Compound; Space group; Method; Remark; Formation energy per atom [eV per atom]
AuCs3K2Sb2; R-3m, No. 166; HSE; -; -0.53
C7H4Cl2O; P21, No. 4; SevenNet-l3i5+D3(BJ) (machine-learned potential); doubtful: it relaxed to a cell whose proportions differ from the given one's by over 8%; -0.20
PbSn4Te5; R-3m, No. 166; PET-MAD-S 1.6 (machine-learned potential); -; -0.33
BaSrSeTe; R3m; PET-MAD-S 1.6 (machine-learned potential); -; -2.25
AlCdCuS3; Cm, No. 8; revTPSS; doubtful: it includes the strain energy of another functional's geometry; -0.66
Sb2Se5; C2/m, No. 12; r2SCAN+D3(BJ); doubtful: it includes the strain energy of another functional's geometry; -0.09
CoCu2Ta; Pmmn, No. 59; GGA-PBEsol; -; -0.07
Cu5Ni3; P4mm, No. 99; rev-vdW-DF2; doubtful: it includes the strain energy of another functional's geometry; 0.02
Fe2P-type GePt2; P-62m, No. 189; r²SCAN; -; -0.36
Ba2Lu2S5; Ima2, No. 46; BLYP; doubtful: it includes the strain energy of another functional's geometry; -2.28
Ag9Pt; Pmmm, No. 47; r²SCAN; -; 0.00
LiZr3O6; Cm; GGA-PBEsol; -; -3.16